Simulation summary

rev-vdW-DF2 gives the MoO2Br2 + H → MoO2Br + HBr reaction with all species adsorbed on Mo(111) (remark: this method puts whole depositions too far uphill) a ΔE of reaction with adsorbates at infinite separation of 1.90 eV.
r2SCAN+rVV10//rev-vdW-DF2 predicts that surface decomposition of AlH3Cl* to AlH2Cl* + H* on the Al termination of Al3Ta(110) (remark: this method puts whole depositions too far uphill) has a ΔE of reaction with adsorbates at infinite separation of 0.09 eV.
r2SCAN+rVV10 predicts that the reaction O-H* + HfCp2Cl2 → O-Hf(C5H5)2Cl* + HCl (HfCp2Cl2 = dichlorobis(cyclopentadienyl)hafnium) on amorphous WO3 with 4.1 OH per nm² (a model of tungsten's native oxide) (1.46 nm² cell) (remark: not checked against measurements; a structure isn't fully relaxed; one patch of a glass that a learned potential made) has an adsorbed-product state energy with respect to the isolated reactants of -0.83 eV, a ΔE, separated reactants → separated products of -0.28 eV and a gaseous product desorption energy of 0.55 eV.
RPBE//rev-vdW-DF2 predicts that the Rh(CH2CHCH2)3 + O → Rh(CH2CHCH2)2(CH2CHCH) + OH reaction with all species adsorbed on Rh(211) (remark: this method puts whole depositions too far uphill) has a ΔE of reaction with adsorbates at infinite separation of -0.50 eV.
RPBE//rev-vdW-DF2 predicts that the formation of MoO(NH2)* and H2O* from MoO(H2O)(NH2)* on the Mo/N-terminated (001) facet of β-phase Mo2N (remark: this method puts whole depositions too far uphill) has a ΔE of reaction with adsorbates at infinite separation of 0.01 eV.
r2SCAN+rVV10//rev-vdW-DF2 gives Al(CH3)ClI(ads) → Al(CH3)Cl(ads) + I(ads) on Al-terminated γ-TiAl(110) (remark: this method puts whole depositions too far uphill; the slab's lower magnetic state isn't used) a ΔE of reaction with adsorbates at infinite separation of 0.04 eV.
r2SCAN+rVV10//rev-vdW-DF2 predicts that the elementary step CH3NHCCH2* + * → CH2CNHCH2* + H* on Co(0001) (remark: not checked against measurements) has a ΔE of reaction with adsorbates at infinite separation of 0.04 eV.
rev-vdW-DF2//r2SCAN+rVV10 predicts that the reaction [CH3O]* + Ru(EtCp)2 → EtCp* + [CH3O]Ru(EtCp)* (Ru(EtCp)2 = bis(ethylcyclopentadienyl)ruthenium) at a full inhibitor layer of trimethoxy(phenyl)silane (bound by SiPh(OMe)3 → SiC8H11O2* + CH3O*; 1.1 per nm²), less one molecule per cell, on pristine TiN(100) (slab cell with a surface area of 1.78 nm²) (remark: not checked against measurements) has an adsorbed-product state energy with respect to the isolated reactants of 0.65 eV.
r2SCAN+rVV10//rev-vdW-DF2 predicts that the fragmentation of adsorbed CHNH into CH and NH adspecies on Si-terminated Mo5Si3(110) (remark: not checked against measurements) has a ΔE of reaction with adsorbates at infinite separation of -0.94 eV.
r2SCAN+rVV10 gives the etch step (*N)2(*NH)SiF + HCl(g) + NH3(g) → (*N)2SiClF···*NH2 + NH3(g) (HCl adding across the Si-N back bond (to *NH), with NH3 as the proton's relay) on β-Si3N4(0001) surface with 6.0 NH2 groups and 6.0 NH groups per nm² (1.50 nm² slab model) (remark: not checked against measurements) an E(separated products) − E(separated reactants) of 0.75 eV, an energy of reaction from infinitely separated reactants to surface-bound products prior to desorption of 0.31 eV and an E_des of the gaseous product of 0.44 eV.
rev-vdW-DF2 gives the elementary step CH3CH(CH3)CH(CH3)CH3* + * → CH3CH(CH3)C(CH3)CH3* + H* on Ru(10-15) (remark: not checked against measurements) a ΔE of reaction with adsorbates at infinite separation of -0.29 eV.
optB88-vdW//r2SCAN+rVV10 predicts that the reaction Mo(CO)6 → Mo(CO)5* + CO at a full inhibitor layer of benzenethiol (bound by PhSH + OH* → C6H5S* + H2O; 2.7 per nm²) on a-Al2O3 (7.2 OH/nm²) (slab cell with a surface area of 1.11 nm²) (remark: not checked against measurements; one patch of a glass that a learned potential made; the slab has a lower form) has an adsorbed-product state energy with respect to the isolated reactants of 1.37 eV and a ΔE, separated reactants → separated products of 1.09 eV.
RPBE//r2SCAN+rVV10 predicts that the reaction O-H* + (O)2GaEt* → (O)3Ga* + C2H6 (later ligand exchange; following O-H* + GaEt3 → O-GaEt2* + C2H6 and then O-H* + O-GaEt2* → (O)2GaEt* + C2H6; the grafted Ga is bonded to two O and two OH of the surface) on β-phase Ga2O3(010) surface after hydroxylation, with areal densities of 5.8 nm⁻² for terminal OH and 5.8 nm⁻² for bridging OH (lateral cell area of 1.37 nm²) (remark: not checked against measurements) has an E_rxn to fully separated products of -0.02 eV, a reaction energy, final state = products on the surface before desorption of 0.28 eV and a ΔE_des of the gaseous product of -0.30 eV.
RPBE//rev-vdW-DF2 gives the reaction TaCp(CO)3* → TaCp(CO)2* + CO* on Si-terminated TaSi2(10-12) (remark: this method puts whole depositions too far uphill; the surface itself rearranges) a ΔE of reaction with adsorbates at infinite separation of -0.67 eV.
rev-vdW-DF2//r2SCAN+rVV10 predicts that the reaction C6H4N3* + H2O → benzotriazole + OH* at a full inhibitor layer of benzotriazole (bound by benzotriazole → C6H4N3* + ½ H2; 4.7 per nm²) on bare Cu(111) (1.48 nm² cell) (remark: r2SCAN+rVV10 missed its lab check on layers' densities and losses; other bonds change too) has a ΔE, separated reactants → separated products of 0.78 eV and a gaseous product desorption energy of 1.10 eV.
HSE06-D3(BJ)//r2SCAN+rVV10 predicts that the reaction N-H* + RuO4 → N-RuO3(OH)* on AlN(0001) with 0.75 ML NH2 + 0.25 ML NH3 on the surface Al atoms (slab cell with a surface area of 1.00 nm²) (remark: not checked against measurements; its electronic state is in doubt; the polar slab has an unscreened field) has an adsorbed-product state energy with respect to the isolated reactants of 1.05 eV.
r2SCAN on r2SCAN+rVV10 geometries gives the reaction Hf-O + H2O → Hf-OH + H-O of one molecule with one Hf-O bond in HfO2 (amorphous) (mean from a sample of 3 typical bonds) (remark: the same calculation in r2SCAN+rVV10 missed its lab check on reaction energies; a learned potential made the glass; the search is unsure in glasses with a metal; many such bonds gave no path; at some sites the attacked bond doesn't fully break; the search may have missed a lower form; at some sites it includes a lasting rearrangement of the glass) an energy change on reaction, starting from the free gas and the gas-free glass (negative when favoured) of 0.86 eV.
rev-vdW-DF2 predicts that surface decomposition of CH3CCH* to CH3CC* + H* on the Si termination of CoSi2(111) (remark: not checked against measurements) has a ΔE of reaction with adsorbates at infinite separation of 0.81 eV.
rev-vdW-DF2//r2SCAN+rVV10 predicts that the reaction CH3* + H* → CH4(g) (recombinative desorption) at an atom of a step's edge and a top atom bonded to it (Si-CH3 and C-H) on otherwise H-terminated 4H-SiC(000-1) with bilayer steps (lateral cell area of 2.62 nm²) (remark: not checked against measurements) has an E_rxn to fully separated products of 2.41 eV, a reaction energy, final state = products on the surface before desorption of 2.24 eV and a ΔE_des of the gaseous product of 0.17 eV.
HSE06-D3(BJ)//r2SCAN+rVV10 gives the reaction Hf(NEtMe)4 → Hf(NEtMe)3* + NEtMe* (Hf(NEtMe)4 = tetrakis(ethylmethylamido)hafnium) on a-Ta2O5 (4.7 OH/nm²) (slab cell with a surface area of 1.27 nm²) (remark: not checked against measurements; one patch of a glass that a learned potential made; other bonds change too; the slab has a lower form) a ΔE_rxn (separated reactants → adsorbed products, surface annealed) of -1.95 eV.
rev-vdW-DF2 predicts that the bond-breaking step that turns adsorbed SiH3CH2CHCH2 into adsorbed SiH2CH2CHCH2 plus hydrogen adatom on Co/Si-terminated CoSi(100) (remark: not checked against measurements) has a ΔE of reaction with adsorbates at infinite separation of -0.49 eV.
HSE06-D3(BJ)//r2SCAN+rVV10 with a ωB97M-V cluster correction predicts that the reaction Cl* + H* → HCl(g) (recombinative desorption) at neighbouring atoms of two dimers in one row (Si-Cl and Si-H) on Ge(001)-(2×1) with its surface layer replaced by Si, otherwise H-covered (lateral cell area of 2.56 nm²) (remark: not checked against measurements; a state with two lone dangling bonds may have a lower, spin-polarized form) has a reaction energy, final state = products on the surface before desorption of 3.19 eV.
r2SCAN+rVV10//rev-vdW-DF2 gives the reaction Al(C2H5)2Cl* → Al(C2H5)Cl* + C2H5* on Al/Ni-terminated NiAl(110) (remark: this method puts whole depositions too far uphill) a ΔE of reaction with adsorbates at infinite separation of 0.03 eV.
HSE06-D3(BJ)//r2SCAN+rVV10 gives the reaction MoO2Cl* + H2 → (MoO2Cl·H2)* (with its H-H bond parted) on amorphous MoO3 with 4.1 OH per nm² (a model of molybdenum's native oxide), carrying the product of O-H* + MoO2Cl2 → O-MoO2Cl* + HCl (slab cell with a surface area of 1.46 nm²) (remark: not checked against measurements; one patch of a glass that a learned potential made; the path was followed in a higher electronic state; the precursor's own reaction is doubtful) an adsorbed-product state energy with respect to the isolated reactants of -1.21 eV.